Sr2TeSe2 (space group I4/mmm) by HSE -> unit cell dimension a 4.327 Å, cell parameter along the c axis 16.60 Å, density ρ 4.923 g/cm^3, average nearest-neighbor distance 2.942 Å, shortest Te nearest-neighbour distance 2.828 Å, longest center-to-vertex distance in the Te coordination polyhedron 2.828 Å
Ga2ZnMg6 (space group P-62m) by MS1 -> formation energy -0.12 eV per atom
Pb3Sn3C4Ge2 (space group Pmm2), -2% uniaxial strain along [100] by HSE -> density of states N(E) averaged over approximately E_F ± 0.4 eV 0.101 states/eV per atom
Ga2F3 (space group C2/m) by MS-PBEl (remark: doubtful) -> hole effective mass m_h* harmonically averaged over directions 2.164 m_e